DFT results

Within MACE-MPA-0 (machine-learned potential), YZr2Al6 in P6/mmm is found to have a bulk elastic modulus of 95 GPa.
Within HSE06, YScCdAg in #216 is found to have a computed band gap of 0.00 eV.
Within r2SCAN, NaAg3ZrSe4 in P-43m (-2% biaxial strain in the (111) plane) (remark: without LO-TO splitting) is found to have a highest-frequency Γ mode without LO–TO splitting of 272 1/cm.
FrAgCu$_2$Se$_2$ in #12 (-2% equibiaxial strain in (010)) was studied in r2SCAN+D3(BJ), where its static dielectric constant κ equals 6.6.